Q: What does PET-OMAD-S (machine-learned potential) give for tetragonal MgTlP [P4/nmm, No. 129]?
A: The E_form is -0.3 eV/atom.

Q: What does PET-OMAD-S (machine-learned potential) give for tetragonal YGa2AlAs4 [I-42m, No. 121]?
A: The E_form is -0.4 eV/atom.

Q: What does optB86b-vdW give for hexagonal Sc2O [P6_3mc, No. 186] (remark: doubtful: it includes the strain energy of another functional's geometry)?
A: The E_form is -2.1 eV/atom.

Task: estimate the r2SCAN meta-GGA result for orthorhombic TiV2RuN2 [Imm2, No. 44].
Answer: E_form -0.9 eV/atom

Task: estimate the TPSS result for Ge3C [P-3m1].
Answer: E_form 0.5 eV/atom

Q: What does MS-PBEl give for monoclinic La3CuO6 [P2/m, No. 10]?
A: The E_form is -2.7 eV/atom.

Task: estimate the r2SCAN+D4 result for orthorhombic LiNCO [Cmcm, No. 63].
Answer: E_form -0.3 eV/atom

Q: What does HSE06 hybrid DFT give for Pt4Ag3 [I4/mmm]?
A: The E_form is 0.0 eV/atom.

Task: estimate the r2SCAN meta-GGA result for PdNiSn [P42/mmc].
Answer: E_form -0.2 eV/atom

Q: What does r2SCAN meta-GGA give for ZnHfS3 [R-3c]?
A: The E_form is -1.3 eV/atom.

Q: What does r2SCAN meta-GGA give for tetragonal AgYPd2 [P4/mmm, No. 123]?
A: The E_form is -0.6 eV/atom.

Q: What does rSCAN give for cubic Sr2HfAlO6 [Fm-3m, No. 225] (remark: doubtful: it includes the strain energy of another functional's geometry)?
A: The E_form is -3.3 eV/atom.

Task: estimate the r2SCAN meta-GGA result for hexagonal DyAg3Ga2 [P6/mmm, No. 191] (remark: doubtful).
Answer: E_form -0.2 eV/atom

Task: estimate the DFT (PBEsol) result for rhombohedral Sr2CuAl [R3m, No. 160].
Answer: E_form -0.1 eV/atom

Task: estimate the HSE06 hybrid DFT result for SrAu2In5 [C2/m].
Answer: E_form -0.4 eV/atom

Q: What does DFT-LDA give for tetragonal BaBe2As2 [I4/mmm, No. 139] (remark: doubtful: it includes the strain energy of another functional's geometry)?
A: The E_form is -0.7 eV/atom.

Q: What does HSE06 hybrid DFT give for rhombohedral Ti2VMo2 [R-3m, No. 166]?
A: The E_form is 0.0 eV/atom.

Q: What does r2SCAN+D3(BJ) give for triclinic diphosphorus trisulfide [P-1, No. 2]?
A: The E_form is -0.2 eV/atom.
As measured, P2S3 (phase not stated) has a formation enthalpy of -19.2 kcal/mol (298 K).

Q: What does mBEEF give for trigonal sodium aluminum molybdate [P-3m1, No. 164]?
A: The E_form is -2.5 eV/atom.

Q: What does HSE06 hybrid DFT give for tetragonal SrLaRh2N2 [P-4m2, No. 115]?
A: The E_form is -0.8 eV/atom.

Task: estimate the rVV10 result for rhombohedral MgSnGe2O6 [R3, No. 146].
Answer: E_form -1.8 eV/atom

Q: What does r2SCAN meta-GGA give for monoclinic Fe2Sb2O7 [C2/m, No. 12] (remark: not the ground state)?
A: The E_form is -1.3 eV/atom.

Task: estimate the DFT (PBEsol) result for hexagonal Ca3Mg [P-6m2, No. 187].
Answer: E_form 0.0 eV/atom

Task: estimate the GAM result for monoclinic Ca3Cd2P4 [C2/m, No. 12].
Answer: E_form -0.4 eV/atom

Q: What does DFT-LDA give for monoclinic InAl2S3 [C2/m, No. 12] (remark: doubtful: it includes the strain energy of another functional's geometry)?
A: The E_form is -0.8 eV/atom.

Q: What does r2SCAN+D3(BJ) give for Ag2InBS4 [I-4]?
A: The E_form is -0.5 eV/atom.

Q: What does SCAN+rVV10 give for SeP2O6F2 [P-3]?
A: The E_form is -2.0 eV/atom.

Q: What does MACE-MPA-0 (machine-learned potential) give for TiRhCu2 [I4/mmm]?
A: The E_form is -0.4 eV/atom.

Task: estimate the optB88-vdW result for orthorhombic ordered Hf3Te1.5Se0.5 [Amm2, No. 38] (remark: doubtful: it includes the strain energy of another functional's geometry).
Answer: E_form -0.7 eV/atom

Task: estimate the RPA@r2SCAN result for TiTaN [P4/mmm].
Answer: E_form -1.1 eV/atom

Task: estimate the DFT (PBEsol) result for In3AlP2Sb2 [P3m1].
Answer: E_form -0.1 eV/atom

Task: estimate the HSE06+D3(BJ) result for Hf2S3Se [C2/m].
Answer: E_form -1.8 eV/atom